First-principles data

[r²SCAN-D4//ωB97X-D3(BJ)] gas-phase dissociative ionization e⁻ + HfCl3(dmp) → HfCl2(dmp) + Cl⁺ + 2 e⁻, dmp: 3-dimethylaminopropyl (remark: not checked against measurements): 0 K thermochemical threshold energy = 18.36 eV
[transition-state theory on r²SCAN+rVV10] clean copper (111) surface, reaction Hf(NEtMe)4 → C12H31HfN4* + H* (by C-H scission; Hf(NEtMe)4 = tetrakis(ethylmethylamido)hafnium) at a full inhibitor layer of pyridine (bound by pyridine → C5H4N* + ½ H2; 4.7 per nm²), less one molecule per cell,, 1.48 nm² surface unit cell, gas-phase pressure of 10 Pa (remark: not checked against measurements; with estimated vibrations): Arrhenius activation energy referenced to the adsorbed state at 250 °C = 1.68 eV, log10 of the attempt frequency for reaction from the adsorbed state in s⁻¹ at 250 °C = 12.4, log10 of the surface reaction rate constant relative to the adsorbed state, k in s⁻¹, T = 250 °C = -3.8, log10(k_rev/s⁻¹) at 250 °C = 6.9, log10 of the reactive uptake coefficient at 250 °C = -14.4
[r2SCAN] Pca2₁ HfO2, film orientation (001), biaxial strain -2%, switching mode uniform, path via Pbcm with O through the cation planes (remark: the same calculation in r2SCAN+rVV10 missed its lab check; real films switch at far lower fields): intrinsic coercive field from the maximum slope of the switching path, forward = 18.5 MV/cm, intrinsic switching field from the maximum slope of the energy path, backward = 18.6 MV/cm
[CCSD(T) with measured sublimation enthalpies] the reaction Ir(C2H4)2Cp(g) + 41/4 O2(g) → Ir(s) + 9 CO2(g) + 4 H2(g) + 5/2 H2O(g): heat of reaction at 298 K (ΔH) = -45.42 eV
[r2SCAN] the midpoint of the slip by 1/6[11-2] on (111) in a random fcc Al0.917Si0.083 alloy, without segregation (remark: not checked against measurements): E_GSF = 171 mJ/m²
[ωB97M-V//r²SCAN+rVV10] clean (10-10) facet of wurtzite-structure ZnO, ligand transfer O* + COF2 → O-COF* + F*, which hands F to a top Zn atom (originally bonded to 3 O), surface unit cell of 1.34 nm² (remark: not checked against measurements): activation energy from the adsorbed state = 0.18 eV, energy of the transition state relative to the isolated reactants = -1.35 eV, Eb,rev = 1.11 eV
[ωB97M-V//ωB97X-D3(BJ)] dissociative attachment process e + SbHCl → Cl⁻ + SbH in the gas phase (remark: not checked against measurements): 0 K thermochemical threshold energy = -0.43 eV
[HSE06] α-quartz silicon(IV) oxide (P3221), F_{O}–F_{O} complex, charge -1, spin 1/2, about C1 symmetry, nucleus: O with 2 Si at 1.59 to 1.68 Å, 3.71 Å from the atom with the most spin (remark: this charge is never the stable one): integrated p spin density inside the atomic PAW sphere = 0.035 electrons
[PBE0-D3(BJ)/SMD//B3LYP-D4 with no outer waters and a literature proton hydration energy] solution-phase equilibrium [Co(NH3)3(H2O)3]²⁺ ⇌ [Co(NH3)3(OH)]⁺ + H⁺ + 2 H2O (solvent: water) (remark: the same calculation in ωB97M-V/SMD missed its lab check; the method's mean absolute error on like measurements is 4.1 log units): pKa value at 25 °C = 7.2
[r²SCAN with half a core hole] a-InGaZnO (In:Ga:Zn = 4:1:1), O atom (neighbours Ga at 1.79 Å (which has 4 O), Zn at 1.90 Å (4 O), In at 2.06 Å (6 O)), defect-free, melt-quenched sample 1, broadened by 1 eV, energy scale aligned to the experimental peak of ZnO (remark: not checked against measurements; a learned potential made the glass): O K-edge absorption cross section at the 1st of 3 peaks = 1.04 Mb, O K-edge XAS peak cross-section (peak 2 of 3) = 1.05 Mb, O K-edge XANES peak cross-section (peak 3 of 3) = 0.48 Mb
[ωB97M(2)//PBE0-D3(BJ)] gas-phase reaction SiH3N(C(CH3)(NCH3))(CH3) → SiH3N(C(CH3)(N))(CH3) + CH3 (remark: not checked against measurements): reaction enthalpy at 298 K = 333.0 kJ/mol
[LDA] polar orthorhombic HfO2 doped with 50% Zr (cation-site basis), dopant-ordered by filling adjacent cation planes perpendicular to the Pca2_1 c axis in turn, zero stress, Hf16Zr16O64 supercell, lowest-energy unconstrained polarization switching path found for 32 formula units (remark: not checked against measurements): barrier height for polarization switching = 56.0 meV per formula unit